DFT results

crystal  system  theory  remark  E_ads − E_ads(clean surface), positive if weaker [eV]
HCO on Me-amd-precovered Ru(10-15) (2.4 Me-amd/nm²)  1.69 nm² cell, Me-amd: N,N'-dimethylacetamidinate  optB88-vdW//rev-vdW-DF2  the same calculation in rev-vdW-DF2 missed its lab check on clean surfaces; an adsorbed state may be short-lived; the clean surface's cell may differ in width  0.22
COOH on Rh(211) with 1.7 hfac nm⁻² preadsorbed  1.78 nm² cell, hfac: hexafluoroacetylacetonate  optB88-vdW//rev-vdW-DF2  the same calculation in rev-vdW-DF2 missed its lab check on clean surfaces; the layer has a lower arrangement that the search missed; the search may have missed a lower arrangement of the layer; the clean surface's cell may differ in width  -0.28
IrCp(CO)2 adsorbed on Ir(211) precovered with 5.5 H per nm²  1.82 nm² cell  optB88-vdW//rev-vdW-DF2  the same calculation in rev-vdW-DF2 missed its lab check on clean surfaces; an adsorbate's ring lies on the surface, and has nearly left its metal; a pose with a barely broken bond is lower; an adsorbed state may be short-lived; it may split as it lands  1.31
Mo(N(CH3)2)4 adsorbed on Mo(110) precovered with 5.7 CH3 per nm²  1.75 nm² of surface per periodic cell  optB88-vdW//rev-vdW-DF2  the same calculation in rev-vdW-DF2 missed its lab check on clean surfaces; an adsorbed state may be short-lived  3.08